Calculated properties

Compound & Case & Theory & Remark & Piezoelectric strain coefficient d$_{33}$ [pm/V] & Piezoelectric strain coefficient d$_{31}$ [pm/V] & Piezoelectric strain coefficient d$_{15}$ [pm/V] & d33,f piezo coefficient of a clamped thin film (c-axis direction) [pm/V] \\
\hline
wurtzite GaN with Ge on 12.5% of the cation sites and compensating vacancies on 4.17% of the cation sites & stress-free, one quasi-random Ga40Ge6N48 cell, single domain & r²SCAN & the same calculation in r2SCAN+rVV10 missed its lab check & 2.6 & -1.3 & -3.0 & 2.03 \\